DFT results

When an inhibitor layer of acetic acid (bound by AcOH + OH* → C2H3O2* + H2O) on amorphous WO3 with 4.1 OH per nm² (a model of tungsten's native oxide) (1.46 nm² cell, 0.7 molecules per nm²) is calculated with r2SCAN+rVV10 (remark: one patch of a glass that a learned potential made), the mean d_O-W at the adsorbate-surface interface is 1.96 Å, the mean Bader charge of the largest adsorbed fragment of a molecule is -0.59 e and the supercell dipole moment change from the uninhibited surface, positive when the positive end points to the vacuum is 0.23 e Å.
We ran r2SCAN+rVV10 on an inhibitor layer of phenylphosphonic acid (bound by PhPO3H2 → PC6H6O3* + ½ H2) on bare W(110) (1.48 nm² cell, 0.7 molecules per nm²) and found that its mean d_O-W at the adsorbate-surface interface is 2.07 Å, its mean d_P-W at the adsorbate-surface interface is 3.07 Å, its mean d_C-W at the adsorbate-surface interface is 2.44 Å, its mean Bader charge of the largest adsorbed fragment of a molecule is -1.95 e and its supercell dipole moment change from the uninhibited surface, positive when the positive end points to the vacuum is 0.66 e Å.